RPBE run on FeSe [Fm-3m] (remark: not the ground state) finished: computed band gap = 0.0 eV